According to r²SCAN, Al₆PAs₅ (space group Pm, #6) has a shortest distance from Al to its first shell of neighbours of 2.382 Å and a longest distance from Al to its first shell of neighbours of 2.469 Å.
According to r²SCAN, ScAl₃O₆ (space group Cm, #8) has a shortest distance from Al to its first shell of neighbours of 1.750 Å and a longest distance from Al to its first shell of neighbours of 2.047 Å.
According to GGA-PBEsol, Ga3AlO6 (space group Cm) has a shortest distance from Al to its first shell of neighbours of 1.870 Å and a longest distance from Al to its first shell of neighbours of 2.021 Å.
According to GGA-PBEsol, Ga3Al3N5P (space group Cm) has a shortest distance from Al to its first shell of neighbours of 1.853 Å and a longest distance from Al to its first shell of neighbours of 1.924 Å.